Task: estimate the r2SCAN+rVV10 result for Sm₄N₂S₃ (space group C2/m) (remark: 4f moments left out).
Answer: net spin moment 0.00 μB/atom

Task: estimate the r²SCAN result for Li₇N₂Cl (space group C2/c).
Answer: net spin moment 0.00 μB/atom